Calculated properties

According to TM, NiRu (P4/mmm) (in the NiPt lattice) has a calculated energy band gap of 0.00 eV.